Simulation summary

C7H4BrN3O2 (P2_1/c, no. 14) by r2SCAN+rVV10 → formation energy -0.01 eV per atom
Rb2In2Sb3 (P2_1/c, no. 14) by r2SCAN+rVV10 → formation energy -0.49 eV per atom
LaCuAsF (P4/nmm, no. 129) by DFT-r2SCAN → formation energy -2.16 eV per atom
NiAsSe (P2_1/c, no. 14) by DFT-r2SCAN → formation energy -0.32 eV per atom
Mg30NbVO32 (P4/mmm, no. 123) by r2SCAN+U → formation energy -2.95 eV per atom
Sc3Zr3MnSb2 (P-62m, no. 189) by DFT-r2SCAN → formation energy -0.55 eV per atom
V5Mn6Al (Immm, no. 71) by DFT-r2SCAN → formation energy -0.28 eV per atom
ZnNpF6·3H2O (C2/c, no. 15) by DFT-r2SCAN → formation energy -2.20 eV per atom
Sc5CuZn4 (P4/mmm, no. 123) by DFT-r2SCAN → formation energy -0.38 eV per atom
Mg5ZrRh6 (Cmmm, no. 65) by DFT-r2SCAN → formation energy -0.64 eV per atom
MnFeRh4Ga2 (P4/mmm) by DFT-r2SCAN → formation energy -0.65 eV per atom
C7H13N3O5 (P2_1, no. 4) by r2SCAN+rVV10 → formation energy -0.35 eV per atom
SrPdAuGa2 (P4/nmm, no. 129) by DFT-r2SCAN → formation energy -0.71 eV per atom
SrYCuTeS2 (Cmcm) by r2SCAN+rVV10 → formation energy -1.74 eV per atom
Ag7InF12 (R-3, no. 148) by DFT-r2SCAN → formation energy -1.48 eV per atom
LaRu3Si7 (R-3c, no. 167) by DFT-r2SCAN → formation energy -0.51 eV per atom